Computed values

Calculations on TaAu3Se4 [Ima2] with r2SCAN yield an E_form of -0.21 eV per atom.

With PBEsol, we obtain for Pb2Mg2SSe3 [P4mm] (+3% biaxial strain in the (110) plane) a directionally averaged hole effective mass (harmonic mean) of 0.244 m_0, a strain energy of 15.64 meV/atom and a direction-averaged in-plane stress σip (positive for tension) of 3.171 GPa.

With DD-r2SCANH, we obtain for CrFrSe2 [R-3m] a net spin moment of 0.75 μB per atom.

With TM, we obtain for MnSrSO6 [P312] a V/N of 11.8 Å^3/atom.

Calculations on CrTlF6 [R-3] (+1.5% biaxial strain in the (0001) plane, other dimensions held) with r2SCAN+rVV10 yield a max. atomic spin moment ms of 2.531 μ_B, an atomic orbital magnetic moment (most magnetic element) of -0.029 μ_B, a strain energy of 1.393 meV/atom and a direction-averaged in-plane stress σip (positive for tension) of 1.044 GPa.

Calculations on NaCl-type NpN with r2SCAN (remark: doubtful) yield a shear modulus (VRH average) of 49.58 GPa, a Hill Young's modulus EH of 135.9 GPa, an elastic stiffness constant C11 of 314.9 GPa, an elastic stiffness constant C12 of 106.0 GPa, an elastic stiffness constant C44 of 28.55 GPa and a νH of 0.371.

With r2SCAN, we obtain for VTa7 [Pmmm] a V/N of 17.5 Å^3/atom.

With LDA, we obtain for BiAu3Se4 [C2/m] a near-Fermi-level density of states (DOS, window half-width ≈ 0.2 eV) of 0.276 states/eV per atom.

With rVV10, we obtain for C6H14O5 [C2] (at 4.5 GPa) (remark: without LO-TO splitting) a maximum zone-center phonon frequency (no LO-TO splitting) of 3190 1/cm.

Calculations on SrPdF5 [Immm] with SevenNet-0 (machine-learned potential) (remark: doubtful: it relaxed to a cell whose proportions differ from the given one's by over 8%) yield an E_form of -2.36 eV per atom.

Calculations on Co3Pd4Ni [Pmm2] with PBEsol yield a K0 of 211 GPa.

With TPSS, we obtain for Al4Ir5Hf [P4/mmm] an E_form of -0.97 eV per atom.

Calculations on Co2Pt3Mo3 [Pmm2] (+1.5% shear strain between [001] and [100]) with EAM (force field) yield a strain energy of -0.288 meV/atom and a stress in shear of -0.499 GPa.

Calculations on LaMnGe [P4/nmm] with WC yield a net spin moment of 0.60 μB per atom.

With HSE06, we obtain for AuPd3Fe [Cmcm] a net spin moment of 0.88 μB per atom.

Calculations on post-perovskite MgSiO3 (-1% biaxial strain in the (001) plane) with HSE06 yield a calculated smallest valence-to-conduction band gap at the same k-point of 7.319 eV, a median of the optical transition energies of 15.96 eV, a strain energy of 3.013 meV/atom and a direction-averaged in-plane stress σip (positive for tension) of -5.691 GPa. Measurements on unstrained MgSiO3 (enstatite, Pbca) find a band gap of 8.8 eV (300 K, normal-incidence specular reflectance).